Computed values

gaseous BH2Me, name: methylborane; binary-encounter-Bethe (BEB) theory on Hartree-Fock orbitals with an ωB97M-V threshold (remark: not checked against measurements); electron-impact ionization rate constant (Maxwellian EEDF, T_e = 2 eV): 6.9e-17 m³/s; electron-impact ionization rate constant (Maxwellian EEDF, T_e = 3 eV): 7.7e-16 m³/s; electron-impact ionization rate constant (Maxwellian EEDF, T_e = 5 eV): 6.2e-15 m³/s; electron-impact ionization rate constant (Maxwellian EEDF, T_e = 10 eV): 3.7e-14 m³/s
gaseous TiCl3(OiPr), name: trichloro(isopropoxo)titanium; binary-encounter-Bethe (BEB) theory on Hartree-Fock orbitals with an ωB97M-V threshold (remark: not checked against measurements; Hartree-Fock's electronic state may differ from DFT's); electron-impact ionization rate constant (Maxwellian EEDF, T_e = 2 eV): 2.2e-16 m³/s; electron-impact ionization rate constant (Maxwellian EEDF, T_e = 3 eV): 2.5e-15 m³/s; electron-impact ionization rate constant (Maxwellian EEDF, T_e = 5 eV): 2.1e-14 m³/s; electron-impact ionization rate constant (Maxwellian EEDF, T_e = 10 eV): 1.3e-13 m³/s
gaseous BCl3(PMe3), name: trichloro(trimethylphosphine)boron; binary-encounter-Bethe (BEB) theory on Hartree-Fock orbitals with an ωB97M-V threshold (remark: not checked against measurements); electron-impact ionization rate constant (Maxwellian EEDF, T_e = 2 eV): 4.4e-16 m³/s; electron-impact ionization rate constant (Maxwellian EEDF, T_e = 3 eV): 4e-15 m³/s; electron-impact ionization rate constant (Maxwellian EEDF, T_e = 5 eV): 2.8e-14 m³/s; electron-impact ionization rate constant (Maxwellian EEDF, T_e = 10 eV): 1.5e-13 m³/s
gaseous CuCl(OH), name: chloro(hydroxo)copper; binary-encounter-Bethe (BEB) theory on Hartree-Fock orbitals with an ωB97M-V threshold (remark: not checked against measurements; Hartree-Fock's electronic state may differ from DFT's); electron-impact ionization rate constant (Maxwellian EEDF, T_e = 2 eV): 1.6e-16 m³/s; electron-impact ionization rate constant (Maxwellian EEDF, T_e = 3 eV): 1.5e-15 m³/s; electron-impact ionization rate constant (Maxwellian EEDF, T_e = 5 eV): 9.9e-15 m³/s; electron-impact ionization rate constant (Maxwellian EEDF, T_e = 10 eV): 5.2e-14 m³/s
gaseous SbOF3, name: trifluorooxoantimony; binary-encounter-Bethe (BEB) theory on Hartree-Fock orbitals with an ωB97M-V threshold (remark: not checked against measurements); electron-impact ionization rate constant (Maxwellian EEDF, T_e = 2 eV): 4.5e-17 m³/s; electron-impact ionization rate constant (Maxwellian EEDF, T_e = 3 eV): 5.1e-16 m³/s; electron-impact ionization rate constant (Maxwellian EEDF, T_e = 5 eV): 4.5e-15 m³/s; electron-impact ionization rate constant (Maxwellian EEDF, T_e = 10 eV): 3.2e-14 m³/s
gaseous Zr(NEt2)2, name: bis(diethylamido)zirconium; binary-encounter-Bethe (BEB) theory on Hartree-Fock orbitals with an ωB97M-V threshold (remark: not checked against measurements; its ionization threshold is unsure; Hartree-Fock's electronic state may differ from DFT's; a ground state's spin is unsure; spin-contaminated); electron-impact ionization rate constant (Maxwellian EEDF, T_e = 2 eV): 3.1e-15 m³/s; electron-impact ionization rate constant (Maxwellian EEDF, T_e = 3 eV): 1.3e-14 m³/s; electron-impact ionization rate constant (Maxwellian EEDF, T_e = 5 eV): 5.7e-14 m³/s; electron-impact ionization rate constant (Maxwellian EEDF, T_e = 10 eV): 2.4e-13 m³/s
gaseous SnMeEt, name: ethyl(methyl)tin; binary-encounter-Bethe (BEB) theory on Hartree-Fock orbitals with an ωB97M-V threshold (remark: not checked against measurements); electron-impact ionization rate constant (Maxwellian EEDF, T_e = 2 eV): 9.1e-16 m³/s; electron-impact ionization rate constant (Maxwellian EEDF, T_e = 3 eV): 5.2e-15 m³/s; electron-impact ionization rate constant (Maxwellian EEDF, T_e = 5 eV): 2.6e-14 m³/s; electron-impact ionization rate constant (Maxwellian EEDF, T_e = 10 eV): 1.1e-13 m³/s
gaseous AgCl(PH3), name: chloro(phosphine)silver; binary-encounter-Bethe (BEB) theory on Hartree-Fock orbitals with an ωB97M-V threshold (remark: not checked against measurements; Hartree-Fock's electronic state may differ from DFT's); electron-impact ionization rate constant (Maxwellian EEDF, T_e = 2 eV): 5.2e-16 m³/s; electron-impact ionization rate constant (Maxwellian EEDF, T_e = 3 eV): 3.7e-15 m³/s; electron-impact ionization rate constant (Maxwellian EEDF, T_e = 5 eV): 2.1e-14 m³/s; electron-impact ionization rate constant (Maxwellian EEDF, T_e = 10 eV): 9.8e-14 m³/s
gaseous Zn(O2CH)2, name: bis(formato)zinc; binary-encounter-Bethe (BEB) theory on Hartree-Fock orbitals with an ωB97M-V threshold (remark: not checked against measurements); electron-impact ionization rate constant (Maxwellian EEDF, T_e = 2 eV): 9e-17 m³/s; electron-impact ionization rate constant (Maxwellian EEDF, T_e = 3 eV): 9.8e-16 m³/s; electron-impact ionization rate constant (Maxwellian EEDF, T_e = 5 eV): 8.2e-15 m³/s; electron-impact ionization rate constant (Maxwellian EEDF, T_e = 10 eV): 5.4e-14 m³/s
gaseous ZnEt2(PMe3), name: diethyl(trimethylphosphine)zinc; binary-encounter-Bethe (BEB) theory on Hartree-Fock orbitals with an ωB97M-V threshold (remark: not checked against measurements); electron-impact ionization rate constant (Maxwellian EEDF, T_e = 2 eV): 9.6e-16 m³/s; electron-impact ionization rate constant (Maxwellian EEDF, T_e = 3 eV): 6.3e-15 m³/s; electron-impact ionization rate constant (Maxwellian EEDF, T_e = 5 eV): 3.7e-14 m³/s; electron-impact ionization rate constant (Maxwellian EEDF, T_e = 10 eV): 1.9e-13 m³/s
gaseous MoCl4, name: molybdenum tetrachloride; binary-encounter-Bethe (BEB) theory on Hartree-Fock orbitals with an ωB97M-V threshold (remark: not checked against measurements; Hartree-Fock's electronic state may differ from DFT's); electron-impact ionization rate constant (Maxwellian EEDF, T_e = 2 eV): 2.8e-16 m³/s; electron-impact ionization rate constant (Maxwellian EEDF, T_e = 3 eV): 2.5e-15 m³/s; electron-impact ionization rate constant (Maxwellian EEDF, T_e = 5 eV): 1.8e-14 m³/s; electron-impact ionization rate constant (Maxwellian EEDF, T_e = 10 eV): 1e-13 m³/s
gaseous CF3CF2CH3, name: 1,1,1,2,2-pentafluoropropane; binary-encounter-Bethe (BEB) theory on Hartree-Fock orbitals with an ωB97M-V threshold (remark: not checked against measurements; its ionization threshold is unsure); electron-impact ionization rate constant (Maxwellian EEDF, T_e = 2 eV): 2e-17 m³/s; electron-impact ionization rate constant (Maxwellian EEDF, T_e = 3 eV): 3.3e-16 m³/s; electron-impact ionization rate constant (Maxwellian EEDF, T_e = 5 eV): 4e-15 m³/s; electron-impact ionization rate constant (Maxwellian EEDF, T_e = 10 eV): 3.6e-14 m³/s
gaseous HfCpBr3, name: tribromo(cyclopentadienyl)hafnium; binary-encounter-Bethe (BEB) theory on Hartree-Fock orbitals with an ωB97M-V threshold (remark: not checked against measurements; Hartree-Fock's electronic state may differ from DFT's); electron-impact ionization rate constant (Maxwellian EEDF, T_e = 2 eV): 7.3e-16 m³/s; electron-impact ionization rate constant (Maxwellian EEDF, T_e = 3 eV): 6e-15 m³/s; electron-impact ionization rate constant (Maxwellian EEDF, T_e = 5 eV): 3.8e-14 m³/s; electron-impact ionization rate constant (Maxwellian EEDF, T_e = 10 eV): 1.9e-13 m³/s
gaseous AlF2, name: aluminium difluoride; binary-encounter-Bethe (BEB) theory on Hartree-Fock orbitals with an ωB97M-V threshold (remark: not checked against measurements); electron-impact ionization rate constant (Maxwellian EEDF, T_e = 2 eV): 1.2e-16 m³/s; electron-impact ionization rate constant (Maxwellian EEDF, T_e = 3 eV): 8e-16 m³/s; electron-impact ionization rate constant (Maxwellian EEDF, T_e = 5 eV): 4.8e-15 m³/s; electron-impact ionization rate constant (Maxwellian EEDF, T_e = 10 eV): 2.5e-14 m³/s
gaseous GaMe2(OSiMe3), name: dimethyl(trimethylsiloxo)gallium; binary-encounter-Bethe (BEB) theory on Hartree-Fock orbitals with an ωB97M-V threshold (remark: not checked against measurements); electron-impact ionization rate constant (Maxwellian EEDF, T_e = 2 eV): 3.5e-16 m³/s; electron-impact ionization rate constant (Maxwellian EEDF, T_e = 3 eV): 3.3e-15 m³/s; electron-impact ionization rate constant (Maxwellian EEDF, T_e = 5 eV): 2.4e-14 m³/s; electron-impact ionization rate constant (Maxwellian EEDF, T_e = 10 eV): 1.4e-13 m³/s
gaseous AgO, name: silver monoxide; binary-encounter-Bethe (BEB) theory on Hartree-Fock orbitals with an ωB97M-V threshold (remark: not checked against measurements; Hartree-Fock's electronic state may differ from DFT's); electron-impact ionization rate constant (Maxwellian EEDF, T_e = 2 eV): 1.7e-16 m³/s; electron-impact ionization rate constant (Maxwellian EEDF, T_e = 3 eV): 1.3e-15 m³/s; electron-impact ionization rate constant (Maxwellian EEDF, T_e = 5 eV): 8.1e-15 m³/s; electron-impact ionization rate constant (Maxwellian EEDF, T_e = 10 eV): 4.2e-14 m³/s
gaseous Sn(OtBu)4, name: tetrakis(tert-butoxo)tin; binary-encounter-Bethe (BEB) theory on Hartree-Fock orbitals with an ωB97M-V threshold (remark: not checked against measurements); electron-impact ionization rate constant (Maxwellian EEDF, T_e = 2 eV): 7.2e-16 m³/s; electron-impact ionization rate constant (Maxwellian EEDF, T_e = 3 eV): 6.7e-15 m³/s; electron-impact ionization rate constant (Maxwellian EEDF, T_e = 5 eV): 5.1e-14 m³/s; electron-impact ionization rate constant (Maxwellian EEDF, T_e = 10 eV): 3e-13 m³/s
gaseous Ge(SH)3, name: tris(sulfanyl)germanium; binary-encounter-Bethe (BEB) theory on Hartree-Fock orbitals with an ωB97M-V threshold (remark: not checked against measurements); electron-impact ionization rate constant (Maxwellian EEDF, T_e = 2 eV): 6.8e-16 m³/s; electron-impact ionization rate constant (Maxwellian EEDF, T_e = 3 eV): 4.7e-15 m³/s; electron-impact ionization rate constant (Maxwellian EEDF, T_e = 5 eV): 2.7e-14 m³/s; electron-impact ionization rate constant (Maxwellian EEDF, T_e = 10 eV): 1.2e-13 m³/s
gaseous NF3, name: nitrogen trifluoride; binary-encounter-Bethe (BEB) theory on Hartree-Fock orbitals with an ωB97M-V threshold (remark: not checked against measurements); electron-impact ionization rate constant (Maxwellian EEDF, T_e = 2 eV): 8e-18 m³/s; electron-impact ionization rate constant (Maxwellian EEDF, T_e = 3 eV): 1.3e-16 m³/s; electron-impact ionization rate constant (Maxwellian EEDF, T_e = 5 eV): 1.6e-15 m³/s; electron-impact ionization rate constant (Maxwellian EEDF, T_e = 10 eV): 1.4e-14 m³/s
gaseous RuF3Cl, name: chlorotrifluororuthenium; binary-encounter-Bethe (BEB) theory on Hartree-Fock orbitals with an ωB97M-V threshold (remark: not checked against measurements; its ionization threshold is unsure; Hartree-Fock's electronic state may differ from DFT's; a ground state's spin is unsure); electron-impact ionization rate constant (Maxwellian EEDF, T_e = 2 eV): 4.3e-17 m³/s; electron-impact ionization rate constant (Maxwellian EEDF, T_e = 3 eV): 5.7e-16 m³/s; electron-impact ionization rate constant (Maxwellian EEDF, T_e = 5 eV): 5.6e-15 m³/s; electron-impact ionization rate constant (Maxwellian EEDF, T_e = 10 eV): 4.1e-14 m³/s
gaseous BMe2(NH2), name: aminodimethylborane; binary-encounter-Bethe (BEB) theory on Hartree-Fock orbitals with an ωB97M-V threshold (remark: not checked against measurements); electron-impact ionization rate constant (Maxwellian EEDF, T_e = 2 eV): 1.5e-16 m³/s; electron-impact ionization rate constant (Maxwellian EEDF, T_e = 3 eV): 1.5e-15 m³/s; electron-impact ionization rate constant (Maxwellian EEDF, T_e = 5 eV): 1.1e-14 m³/s; electron-impact ionization rate constant (Maxwellian EEDF, T_e = 10 eV): 6.5e-14 m³/s
gaseous Si(NEt2)(OMe)2, name: (diethylamido)dimethoxosilicon; binary-encounter-Bethe (BEB) theory on Hartree-Fock orbitals with an ωB97M-V threshold (remark: not checked against measurements); electron-impact ionization rate constant (Maxwellian EEDF, T_e = 2 eV): 7.1e-16 m³/s; electron-impact ionization rate constant (Maxwellian EEDF, T_e = 3 eV): 4.5e-15 m³/s; electron-impact ionization rate constant (Maxwellian EEDF, T_e = 5 eV): 2.8e-14 m³/s; electron-impact ionization rate constant (Maxwellian EEDF, T_e = 10 eV): 1.5e-13 m³/s
gaseous TiCl(NH2), name: amidochlorotitanium; binary-encounter-Bethe (BEB) theory on Hartree-Fock orbitals with an ωB97M-V threshold (remark: not checked against measurements; Hartree-Fock's electronic state may differ from DFT's); electron-impact ionization rate constant (Maxwellian EEDF, T_e = 2 eV): 4.2e-16 m³/s; electron-impact ionization rate constant (Maxwellian EEDF, T_e = 3 eV): 2.8e-15 m³/s; electron-impact ionization rate constant (Maxwellian EEDF, T_e = 5 eV): 1.6e-14 m³/s; electron-impact ionization rate constant (Maxwellian EEDF, T_e = 10 eV): 7.4e-14 m³/s
gaseous PdO, name: palladium monoxide; binary-encounter-Bethe (BEB) theory on Hartree-Fock orbitals with an ωB97M-V threshold (remark: not checked against measurements; Hartree-Fock's electronic state may differ from DFT's); electron-impact ionization rate constant (Maxwellian EEDF, T_e = 2 eV): 1.8e-16 m³/s; electron-impact ionization rate constant (Maxwellian EEDF, T_e = 3 eV): 1.4e-15 m³/s; electron-impact ionization rate constant (Maxwellian EEDF, T_e = 5 eV): 9.2e-15 m³/s; electron-impact ionization rate constant (Maxwellian EEDF, T_e = 10 eV): 4.7e-14 m³/s